crystal	space group	case	method	E$_{vac}$ − E$_{CBM}$ [eV]
PtS2	Pa-3	(111) surface, 10.1 Å film	r2SCAN meta-GGA	6.1
Sn$_3$SeTe$_2$(10$\bar{1}$0)	No. 164	11.4 Å film	DFT (PBEsol)	4.3